Computed values

At the r²SCAN level, tetragonal Mo2CoB2 (P4/mbm) shows a field gradient Vzz (Mo) of -3.33 ×10²¹ V/m², a field gradient's asymmetry (Mo) of 0.35, a quadrupole coupling size (Mo) of 1.77 MHz, a highest NQR line (Mo) of 0.519 MHz, a field gradient Vzz (Co) of -3.73 ×10²¹ V/m² and a field gradient's asymmetry (Co) of 0.70.
At the r²SCAN level, VIr (Cmcm) shows a field gradient Vzz (Ir) of 5.86 ×10²¹ V/m², a field gradient's asymmetry (Ir) of 0.30, a quadrupole coupling size (Ir) of 116 MHz and a highest NQR line (Ir) of 58.6 MHz.
At the r²SCAN level, tetragonal Sc3PtGa2 (P4/mmm) shows a field gradient Vzz (Pt) of -6.32 ×10²¹ V/m² and a field gradient's asymmetry (Pt) of 0.00.
According to r²SCAN+rVV10, rhombohedral Pd3AuBi8 (R-3) has a field gradient Vzz (Au) of 0.56 ×10²¹ V/m² and a field gradient's asymmetry (Au) of 0.00.
At the r²SCAN level, monoclinic Sc8IrPd2 (C2/m) shows a field gradient Vzz (Ir) of -14.7 ×10²¹ V/m², a field gradient's asymmetry (Ir) of 0.59, a quadrupole coupling size (Ir) of 290 MHz and a highest NQR line (Ir) of 153 MHz.
According to r²SCAN, SrAu2In (R-3m) has a field gradient Vzz (Au) of 21.8 ×10²¹ V/m² and a field gradient's asymmetry (Au) of 0.00.
At the r²SCAN level, orthorhombic La2AuZn3 (Pmm2) shows a field gradient Vzz (Au) of 45.5 ×10²¹ V/m², a field gradient's asymmetry (Au) of 0.22, a quadrupole coupling size (Au) of 601 MHz and a highest NQR line (Au) of 303 MHz.
According to r²SCAN+rVV10, orthorhombic CsAuPaTe3 (Cmcm) has a field gradient Vzz (Au) of -4.53 ×10²¹ V/m² and a field gradient's asymmetry (Au) of 0.18.